compound  symmetry  theory  result
SrGe2VO6  Pbcn  r²SCAN+U  computed E_gap 0.94 eV
Ti3PtP2  Pnma  r²SCAN+rVV10  mean atomic volume 15.0 A^3/atom